P63mc AlN(11-20) on P31c Si3N4(10-10); r2SCAN+rVV10; interface separation energy 2.51 J/m^2; closest atomic contact across the interface 1.52 Å; interfacial dipole -2.14 eV